Calculated properties

| crystal | symmetry | case | method | remark | result |
|---|---|---|---|---|---|
| the reaction SiHI* → SiI* + H* on Co/Si-terminated CoSi2(110) | - | - | optB88-vdW//rev-vdW-DF2 | not checked against measurements | reaction energy with each species adsorbed separately -0.26 eV |
| monoclinic HfO2 | P21/c | Ba on Hf's site next to Ta on Hf's site, net spin 0 μB at charge -1 and 1 μB at charge -2 | r2SCAN | such energies were too low in their lab check | optical ionization energy (vertical) for electron detrapping from charge -2 1.21 eV |
| O(2×2)/Ru(0001) surface with hcp-site O at 1/4 ML coverage | - | surface Ru atom (bonded to H and 9 Ru; 1.2 Å below the adsorbate-free surface's top heavy atom) beside intact adsorbed Pt(MeCp)Me3, adsorbate coverage of 0.99 per nm² | r²SCAN on r²SCAN+rVV10 geometries | partly dissociated, with a bond stretched by over 18% | atoms-in-molecules (AIM) charge on Ru in the ground state 0.05 e; net Bader charge of the core-ionized ruthenium atom, core-hole charge included -0.23 e |
| antiparallel bilayer of Bi2Te3 in AbCaB CbAcB stacking | - | atomic planes listed from the bottom, A/B/C for anions and a/b/c for cations | r²SCAN+rVV10 | - | interlayer spacing d (between the facing atomic planes) 3.094 Å; interlayer shear frequency ωS in the rigid-layer model 10.4 cm^-1; layer-breathing mode (LBM) frequency for rigid layers 17.1 cm^-1 |
| SiO2(101) (α-cristobalite, single SiOH: 4.9 nm⁻²) | - | Cl atom (in Cl2H2O2W; bonded to W; accepting an H bond from O) of the adsorbed product of the step O-WCl3(OH)* + H2O → O-WCl2(OH)2* + HCl (earlier: WCl5 binds at O-H and loses Cl as HCl, then H2O replaces the grafted group's Cl with OH, releasing HCl), adsorbate coverage of 0.61 per nm² | r²SCAN ΔSCF on r²SCAN+rVV10 geometries | not checked against measurements; the product may have lower forms | Cl 2p3/2 XPS chemical shift referenced to the Cl atom bonded to H in the free HCl molecule -3.16 eV; initial-state contribution to the Cl 2p3/2 core-level shift relative to Cl bonded to H in gas-phase HCl -0.94 eV; core-hole screening part of the Cl 2p3/2 CLS relative to Cl bonded to H in an isolated HCl molecule -2.22 eV |
| surface step Ir(acac)3* → Ir(acac)2* + acac* on a slab of Ir(111) carrying 3.7 preadsorbed CH3 per nm² | - | 1.61 nm² cell, acac: acetylacetonate | r²SCAN+rVV10//rev-vdW-DF2 | the same calculation in rev-vdW-DF2 missed its lab check on clean surfaces' barriers; the clean surface was searched harder than the layer; DFT didn't follow the whole path; the clean surface's value is doubtful | TS energy shift, covered minus clean surface, gas-referenced 0.62 eV |
| 2H-phase MoS2 (P63/mmc) with 1.56% P-for-S substitution (dopant concentration 5.8×10²⁰ cm⁻³) | - | bulk layered structure, periodically repeated neutral impurities, r2SCAN+rVV10 lattice of the pure host, spin-orbit coupling not included | LAK on r²SCAN+rVV10 geometries | not checked against measurements | depth of the Fermi level below the VBM 0.290 eV; height of the conduction-band minimum (CBM) above the Fermi energy 1.317 eV |
| gas-phase reaction Ta(NH2)3Br2 + NH3 → Ta(NH2)4Br + HBr | - | - | ωB97M-V on a saddle from the learned potential OrbMol-v2 | not checked against measurements; DFT didn't confirm this saddle | singlet TS electronic energy with respect to the isolated reactants 45.5 kJ mol⁻¹ |
| amorphous Ta2O5 with 4.7 OH groups/nm² | - | C atom (in C12H29N3Ta; bonded to 3 H and C; one of 7 alike) of the adsorbed product of the step O-H* + Ta(NtBu)(NEt2)3 → O-Ta(NtBu)(NEt2)2* + HNEt2, adsorbate coverage of 0.79 per nm² | PBEsol ΔSCF on r²SCAN+rVV10 geometries | its lab check passed, but had no case like this; one small patch, and a learned potential made the glass; the surface is metastable, as it has a lower form; the product may have lower forms | C 1s BE (vs. E_vac of the adsorbate-free surface, one-point calibration to experiment) 288.76 eV |
| bare (10-10)-oriented AlN surface | - | ordered monolayer of the carboxylic acid C19H38O2 (R-COOH → RCOO* + H*, R = octadecyl, H* on a surface anion), coverage 2.59 molecules nm⁻², 2 per surface cell | BEEF-vdW on rev-vdW-DF2 geometries | this kind of calculation missed its lab check; such changes were mostly too negative | Φ_coated − Φ_uncoated (step in E_vac at zero band bending) -1.35 eV |
| bare 4H-SiC(11-20) | - | surface C atom (bonded to 3 Si, and to C of the adsorbate; level with the adsorbate-free surface's top heavy atom) beside intact adsorbed acetylacetone (enol), coverage 0.93 per nm² | r²SCAN ΔSCF on r²SCAN+rVV10 geometries | at best metastable, as a reacted form is lower | C 1s BE (vs. E_vac of the adsorbate-free surface, one-point calibration to experiment) 288.23 eV; ΔBE(C 1s) vs. the substrate peak 0.42 eV; C 1s core-level shift excluding final-state screening, relative to the same line of the substrate 0.31 eV; relaxation contribution to the C 1s chemical shift with respect to the substrate peak 0.11 eV |
| bare Ge(100), with buckled dimers (p(2×2)) | - | C atom (in C2H6N; bonded to 3 H and N; one of 2 alike) of the adsorbed product of the step Ti(NMe2)4 → Ti(NMe2)3* + NMe2*, coverage 0.78 per nm² | r²SCAN ΔSCF on r²SCAN+rVV10 geometries | its lab check passed, but had no case like this; the product may have lower forms | C 1s BE (vs. E_vac of the adsorbate-free surface, one-point calibration to experiment) 289.99 eV |